DFT results

tetragonal LiVO2 (space group I41/amd, tetragonal) was studied in PBE, where its net magnetization equals 0.00 μB per atom.